Calculated properties

COOH on acac-precovered Ir(111) (1.9 acac/nm²), 1.61 nm² cell, acac: acetylacetonate
functional: r2SCAN+rVV10//rev-vdW-DF2
remark: the same calculation in rev-vdW-DF2 missed its lab check on clean surfaces; the clean surface's cell may differ in width
adsorption energy difference from the bare surface (positive if weaker): -0.19 eV